Calculated properties

Task: estimate the DFT (PBEsol) result for Br$_\text{C}$ in rock-salt niobium(IV) carbide (1 of 16 replaced).
Answer: substitution energy 3.25 eV

Q: What does DFT (r2SCAN) give for indium gallium aluminum phosphide (InGaAlP$_{3}$) [Cc] (remark: doubtful)?
A: The electron effective mass is 0.37 electron masses.

Q: What does DFT (r2SCAN) give for Rh substituting for Ir in Ba3IrC3N3 [P63/m] (1 in 4)?
A: The calculated widest gap near the Fermi level is 0.592 eV and the calculated gap between filled and empty levels is 0.592 eV.

Q: What does r2SCAN+SOC give for V substituting for Mo (14-fold site) in Ta2Mo3 [I4/mmm] (1 in 15)?
A: The density of states within about 0.4 eV of the Fermi level is 0.618 states/eV per atom.

Q: What does DFT (PBEsol) give for a (001)-oriented surface of nickel iron selenide (NiFe$_{2}$Se$_{4}$) [C2/m] (film thickness 10.4 Å)?
A: The magnetic moment is 0.48 μB per atom.

Task: estimate the DFT (PBEsol) result for the (10-10) surface of EuHgPb [P63mc] (8.6 Å film).
Answer: surface energy 0.87 J/m²

Q: What does DFT (r2SCAN) give for TaWSi4 [P4/mmm]?
A: The volume is 13.9 Å³ per atom.

Q: What does DFT (PBEsol) give for ZnCa$_{2}$NAs(100) surface [P2$_{1}$/m] (film thickness 19.0 Å)?
A: The calculated band gap is 0.54 eV.

Task: estimate the r2SCAN0 result for Cl$_\text{O}$ in VOF$_{2}$ (vanadyl difluoride) [P2$_{1}$/c] (1 of 8 replaced).
Answer: calculated gap between filled and empty levels 4.608 eV, net spin moment of the cell 9 μB and largest spin moment on one atom 1.605 μB

Q: What does DFT (PBEsol) give for a (110) film of Rh5CoAl4 (about 8 Å thick, with Ni for the outermost Al)?
A: The work function is 5.14 eV.

Task: estimate the MN12-L result for B$_\text{O}$ (next to 1 Al and 2 W) in tungsten aluminum oxide (WAlO$_{4}$) [Cmmm] (x_B = 25%).
Answer: density of states within about 0.4 eV of the Fermi level 0.301 states/eV per atom

Task: estimate the hybrid DFT (HSE06) result for the (11-20) surface of SnRaF6 [No. 148] (7.6 Å slab).
Answer: electron affinity 3.27 eV

Q: What does r2SCAN+D3(BJ)-ATM give for intermetallic Sc$_{3}$RhGa$_{2}$(110) surface [P4/mmm] (film thickness 7.0 Å)?
A: The work function is 3.92 eV.

Q: What does HSE12 give for perovskite RhSmO$_{3}$?
A: The magnetic moment is 1.00 μB per atom.

Q: What does DFT (LDA) give for P$_\text{As}$ in yttrium zirconium arsenide (YZrAs) [P4/nmm] (1 of 8 replaced)?
A: The density of states within about 0.4 eV of the Fermi level is 0.820 states/eV per atom.

Q: What does r2SCAN+D4 give for neutral V$_\text{Cs}$ in cesium sodium hydride (CsNa$_{2}$H$_{3}$) [Immm] (30-site supercell, all Δμ = 0 relative to the elemental phases)?
A: The formation energy is 3.35 eV.

Q: What does HSE12s give for intermetallic CoPd(10$\bar{1}$1) surface [R$\bar{3}$m] (film thickness 9.1 Å) (remark: doubtful: it includes the strain energy of another functional's geometry)?
A: The surface energy is 1.01 J/m².

Task: estimate the DFT (r2SCAN) result for neutral H$_\text{i}$ in TiHfGe$_{2}$O$_{8}$ [P2] (simulation box of 24 atoms).
Answer: largest shift of a host atom 0.182 Å

Q: What does r2SCAN+SOC give for intermetallic YCu$_{4}$Ga$_{6}$ [P$\bar{6}$m2]?
A: The density of states within about 0.4 eV of the Fermi level is 0.292 states/eV per atom.

Task: estimate the DFT (r2SCAN) result for intermetallic TiV$_{6}$Mo$_{5}$(010) surface [Cmmm] (film thickness 12.9 Å).
Answer: work function 4.73 eV

Task: estimate the DFT (LDA) result for neutral V$_\text{Se}$ (site 3 of 3) in Nb$_{2}$Na$_{2}$Se$_{3}$S [P3m1] (32-site supercell, all Δμ = 0 relative to the elemental phases) (remark: doubtful: it includes the strain energy of another functional's geometry).
Answer: formation energy 4.08 eV

Q: What does DFT (PBEsol) give for a (110)-oriented surface of magnesium cadmium telluride (MgCdTe$_{2}$) [Pmc2$_{1}$] (film thickness 4.0 Å)?
A: The electron affinity is 3.29 eV.

Task: estimate the AM05 result for a neutral Cu interstitial in RhTaO4 [P2/c] (48-atom cell, from the pure elements) (remark: doubtful: it includes the strain energy of another functional's geometry).
Answer: formation energy 3.08 eV

Task: estimate the r2SCAN-L result for intermetallic Ni$_{2}$CuAl$_{4}$ [R$\bar{3}$m].
Answer: density of states within about 0.2 eV of the Fermi level 0.350 states/eV per atom

Q: What does HSE06+D3(BJ) give for Mo$_\text{Nb}$ (site 1 of 2) in niobium sulfide (Nb$_{3}$S$_{4}$) [P$\bar{3}$m1] (1 of 12 replaced)?
A: The substitution energy is 1.54 eV.

Q: What does DFT (PBEsol) give for the (100) surface of orthorhombic LuFeO3 [Pnma] (11.0 Å film) (remark: doubtful: the reference from which the result counts may be unsound)?
A: The surface energy is 1.15 J/m².

Q: What does DFT (PBEsol) give for Mg$_\text{V}$ (site 1 of 3) in titanium vanadium oxide (TiV$_{3}$O$_{6}$) [R3m] (1 of 9 replaced) (remark: doubtful)?
A: The substitution energy is -0.20 eV.

Q: What does MN15-L give for intermetallic LaPd$_{7}$ [Fm$\bar{3}$m]?
A: The density of states within about 0.4 eV of the Fermi level is 0.933 states/eV per atom.

Q: What does DFT (LDA) give for neutral Te$_\text{Se}$ (site 2 of 5) in Zn$_{3}$Cd$_{3}$Se$_{5}$Te [Cm] (36-site supercell, all Δμ = 0 relative to the elemental phases) (remark: doubtful: it includes the strain energy of another functional's geometry)?
A: The formation energy is 0.43 eV.

Task: estimate the r2SCAN+SOC result for a (001)-oriented surface of hafnium zirconium copper silicide (HfZrCuSi$_{4}$) [Cmcm] (film thickness 9.1 Å).
Answer: density of states within about 0.2 eV of the Fermi level 0.423 states/eV per atom

Task: estimate the AM05 result for intermetallic Mg$_{3}$YLu$_{3}$Co$_{2}$ [Pm].
Answer: density of states within about 0.4 eV of the Fermi level 0.881 states/eV per atom

Q: What does r2SCAN+rVV10 give for neutral N$_\text{i}$ in intermetallic Ru$_{5}$CuAl$_{6}$ [Immm] (24-site supercell, all Δμ = 0 relative to the elemental phases)?
A: The formation energy is 1.02 eV.